Simulation summary

gas-phase dissociative ionization e⁻ + AsH(NEt2)2 → AsH(NEt2) + NEt2⁺ (rearranged) + 2 e⁻; r2SCAN-D4//ωB97X-D3(BJ) (remark: not checked against measurements); thermochemical threshold energy at 0 K: 7.17 eV
amorphous Ti72B18N10, melt-quenched; PBEsol (remark: a learned potential made the glass); typical distance from N to the nearest N: 3.23 Å; typical distance from N to the nearest B: 3.06 Å; typical distance from N to the nearest Ti: 2.01 Å; typical distance from B to the nearest B: 1.82 Å; typical distance from B to the nearest Ti: 2.24 Å; typical distance from Ti to the nearest Ti: 2.65 Å
the reaction cyclo[CH(SiH3)CHCHCHCH]* → (Cp)* + SiH3* on Si-terminated Mo5Si3(110); r2SCAN+rVV10//rev-vdW-DF2 (remark: the same calculation in rev-vdW-DF2 missed its lab check; it probably has a faster way to split); activation barrier from the adsorbed reactant: 1.21 eV; energy of the transition state relative to the gas-phase reactant: -0.75 eV
O vacancy near the Al2O3/In-terminated InP(001) interface, 5.8 Å into the amorphous Al2O3 from interface 1, the upper cation-terminated (001) face of InP against Al2O3, total charge +1, reaction: H in the O vacancy → the vacancy + H on a nearby anion; HSE06 + transition-state theory with a kT/h prefactor (remark: one path at one site in one model; not checked against measurements); log10 of the zero-point-corrected forward rate per second (at 125 °C): -15.3; log10 of the zero-point-corrected forward rate per second (at 400 °C): -3.5
amorphous phase of In-Ga-Zn-O with 1:2:1 cation stoichiometry, O atom (bonded to 1 In, 1 Ga and 1 Zn; 3.44 Å from the defect) at an O vacancy with one H 3.5 Å away (charge -1; as H on metal; the missing O was bonded to 1 In and 2 Ga; the metals nearest to the vacant site are In at 1.5 Å, Ga at 1.7 Å, In at 2.6 Å, Ga at 2.9 Å and Ga at 3.2 Å); LAK on r2SCAN geometries (remark: such values missed their lab check; a learned potential made the glass; metals trap two of the electrons, and in HSE06 such forms are almost never as stable as charge +1); quadrupole coupling C_Q of ¹⁷O: 4.60 MHz
bare Cu(100), C atom (in C6H16NSi; bonded to H, N and 2 C; one of 2 alike) of reacted SiH3(NiPr2) (split into C6H16NSi (on Cu) and H (on Cu)), coverage 0.99 per nm²; r2SCAN ΔSCF on r2SCAN+rVV10 geometries (remark: not checked against measurements; other products may be lower); initial-state part of the C 1s shift (relative to C bonded to H, N and 2 C in gaseous SiH3(NiPr2), after adding the adsorbate-free surface's work function): 0.59 eV
CF2C(O)CC(CF3)O adsorbed on Al/Cu-terminated η2-CuAl(001) (axes b < c < a); rev-vdW-DF2; shortest bond from adsorbate O to surface Al: 1.84 Å; shortest bond from adsorbate C to surface Al: 2.10 Å; shortest bond from adsorbate C to surface Cu: 2.22 Å; longest O-C bond length within the adsorbate: 1.31 Å; longest C-C bond length within the adsorbate: 1.54 Å; longest C-F bond length within the adsorbate: 1.38 Å
zirconium(IV) carbide (space group Fm-3m), migration of the rhenium interstitial; r2SCAN (remark: not checked against measurements); migration barrier (in all three dimensions): 0.56 eV; solution energy at the highest saddle (against bulk Re): 9.19 eV
MoI4 on the (110) surface of molybdenum precovered with 10.7 oxygen atoms per nm², supercell area of 1.12 nm²; optB88-vdW//rev-vdW-DF2 (remark: the same calculation in rev-vdW-DF2 missed its lab check on clean surfaces; the layer rearranges into a higher form than its reference, and a lower one may exist; it may split as it lands; the layer has a lower arrangement that the search missed); adsorption energy (negative if bound): -3.28 eV
baddeleyite (zirconium oxide), N_{O}-Al_{Zr} pair, charge +3, spin 1/2, on the O site with 3 Zr at a mean 2.09 Å, about C1 symmetry, nucleus: O with 1 N at 1.35 Å and 2 Zr at 2.19 to 2.31 Å, 1.35 Å from the atom with the most spin; HSE06; net p spin on the atom (in its PAW sphere): 0.078 electrons
amorphous In-Ga-Zn oxide (In:Ga:Zn = 1:3:2), O atom (neighbours Ga at 1.84 Å (which has 4 O), Zn at 1.90 Å (3 O), Zn at 2.13 Å (4 O), In at 2.37 Å (6 O); 3.01 Å from the defect) at an O vacancy (charge +2; the missing O was bonded to 1 In, 1 Ga and 1 Zn; nearest metals Zn at 2.4 Å, In at 2.9 Å, Ga at 3.2 Å, Ga at 3.3 Å and Ga at 3.4 Å); r2SCAN with half a core hole (remark: such values missed their lab check; a learned potential made the glass); shift of the onset of the O K-edge absorption (relative to the same atom without the defect): -0.11 eV; shift of the centroid of the O K-edge absorption (relative to the same atom without the defect): 0.09 eV
solid Hf(C12H24N3)2Cl2 (C12H24N3 has SMILES CC(C)N=C([N-]C(C)C)N1CCCCC1), molecular crystal, SG P-1, 2 f.u./primitive cell, hypothetical packing modeled on the Ti analog; r2SCAN-D4//rev-vdW-DF2 (remark: the same calculation in rev-vdW-DF2 missed its lab check on differences between like compounds); static sublimation energy (no vibrations): 155.8 kJ/mol; sublimation enthalpy at 298 K (estimated as the static energy minus 2RT): 150.8 kJ/mol; D4 dispersion part of the static sublimation energy: 100.2 kJ/mol
Ru(0001), with a full layer of H in fcc hollows, Si atom (bonded to 4 H, and to 3 Ru of the surface) of intact adsorbed SiH3, coverage 0.99 per nm²; PBEsol ΔSCF on r2SCAN+rVV10 geometries (remark: its lab check passed, but had no case like this; a bond of the surface opens); core-level Si 2p3/2 binding energy (from the Fermi level, calibrated to one measured line): 99.99 eV
Ni2Al3 (space group P-3m1), freestanding nanowire (growth direction [0001], diameter 1.06 nm), 32 atoms per unit cell, composition Al19Ni13; RPBE on rescaled r2SCAN geometries (remark: this method missed its lab check on elements' work functions); work function: 4.42 eV
unpassivated (10-10) face of wurtzite ZnO, ordered monolayer of the phosphonic acid C11H25O4P (R-PO(OH)2 → RPO3H* + H*, R = 11-hydroxyundecyl, H* on a surface anion), packing density 3.98 molecules/nm², 2 per supercell; optB88-vdW on rev-vdW-DF2 geometries (remark: this kind of calculation missed its lab check; such changes were mostly too negative; a proton has passed between the heads, so the equation gives their average form); change in work function on coating (the step in the vacuum level, with no band bending): 0.78 eV
amorphous In-Ga-Zn oxide (In:Ga:Zn = 5:1:6), In atom (neighbours O at 2.09, 2.11, 2.25 and 2.26 Å; H at 1.82 Å; nearest metal Zn at 2.86 Å; 1.82 Å from the defect) at an O vacancy with one H 2.4 Å away (charge -1; as H on metal; the missing O was bonded to 1 In and 2 Zn; the metals nearest to the vacant site are Zn at 1.5 Å, Zn at 1.6 Å, In at 2.4 Å, Zn at 2.8 Å and Zn at 2.9 Å); r2SCAN ΔSCF (remark: not checked against measurements; a learned potential made the glass; it may ionize in a larger cell; metals trap two of the electrons, and in HSE06 such forms are almost never as stable as charge +1; without the cell's charged background, about 0.2 eV higher per unit of positive charge); core-level In 3d binding-energy shift (relative to its element's mean in the defect-free film): 0.07 eV
the reaction Al(CH3CH(CH2)CH3)3F* → Al(CH3CH(CH2)CH3)3* + F* on Al-terminated D023-ZrAl3(110); RPBE//rev-vdW-DF2 (remark: only an estimate, as no saddle converged; a reactant or product has no intact minimum); activation barrier from the adsorbed reactant: 0.76 eV
polar orthorhombic (Pca21) Hf0.5Zr0.5O2 with Ba on 6.25% of the cation sites and Nb on 12.5% of the cation sites, stress-free, one quasi-random Hf13Zr13Nb4Ba2O64 cell, uniform polarization reversal with the polar and spacer layers swapping roles; r2SCAN+rVV10 (remark: not checked against measurements); energy of the reversed state relative to the start, with the dopants left in place: -4.9 meV per formula unit; spontaneous polarization (half the charge switched along c): 49.6 μC/cm²
the aqueous cleavage of the Si-O bond of Si(OSiH3)3-OH (a cluster model of SiO2) by HO2⁻ (keeping its O-O bond), 3 further explicit waters, etchant at 1 mol/L, associative path; ωB97M-V/SMD//B3LYP-D4 (remark: this method missed its lab check); electronic energy of the first transition state relative to the separated reactants (Si-O forms): -47.3 kJ/mol; electronic energy of the first intermediate relative to the separated reactants (adduct): -78.9 kJ/mol; electronic energy of the second transition state relative to the separated reactants (H transfer): -16.3 kJ/mol; electronic energy of the second intermediate relative to the separated reactants (adduct): -17.2 kJ/mol; electronic energy of the third transition state relative to the separated reactants (Si-O breaks): -11.1 kJ/mol
interstitial O in amorphous InGaZnO4 (cooled at 3 K/ps), Fermi level at the conduction band minimum, against ½O2; HSE06 (remark: a learned potential made the glass; not checked against measurements, and a related check on crystals missed); standard deviation over sites of the formation energy (charge 0): 0.19 eV; standard deviation over sites of the formation energy (charge -2): 0.34 eV
C on O's site near the interface of amorphous Al2O3 on β-Ga2O3(-201), 0.8 Å into the β-Ga2O3 from interface 1; HISS (remark: one site in one model; a metastable level in HSE06; includes a wider rearrangement of the stack; the same calculation in HSE06 missed its lab check); transition level above valence band of β-Ga2O3 (+5/+4): 2.28 eV; transition level above valence band of β-Ga2O3 (+4/+3): 4.87 eV; transition level above valence band of β-Ga2O3 (+3/+2): 3.45 eV; transition level above valence band of β-Ga2O3 (+2/+1): 3.38 eV
hydroxylated hexagonal La2O3(0001) surface at a coverage of 10.0 OH nm⁻², surface O atom (bonded to 2 La, and to Ta of the adsorbate; level with the adsorbate-free surface's top heavy atom) beside the adsorbed product of the step O-Ta(NMe2)4* + H2O → O-Ta(NMe2)3(OH)* + HNMe2 (earlier: Ta(NMe2)5 binds at O-H and loses NMe2 as HNMe2), 0.83 nm⁻² coverage; r2SCAN ΔSCF on r2SCAN+rVV10 geometries (remark: its lab check passed, but had no case like this; one of several forms of this termination; the surface is metastable, as it has a lower form; the substrate's O line converged slowly; the product may have lower forms; a little less sure, as it converged slowly); core-level O 1s binding-energy shift (relative to the substrate's own line): 0.70 eV; final-state (screening) part of the O 1s shift (relative to the substrate's own line): 0.16 eV
the reaction cyclo[CH2CH2CH2CH2CH2CH]* → cyclo[CH2CH2CH2CH2CHCH]* + H* on Si/Ti-terminated Ti5Si3(0001); RPBE//rev-vdW-DF2 (remark: the program warned about an electronic state); activation barrier from the adsorbed reactant: 1.07 eV
sapphire (aluminium oxide), Zn_{Al}-C_{O} pair, charge -1, spin 1, about C1 symmetry, nucleus: O with 4 Al at 1.84 to 1.97 Å, 2.71 Å from the atom with the most spin; r2SCAN on HSE06 geometries (remark: in a test radical the isotropic part was over 25% off the all-electron value); isotropic ¹⁷O hyperfine coupling a: -14.8 MHz; axial ¹⁷O hyperfine coupling b (A∥ = a + 2b): -3.39 MHz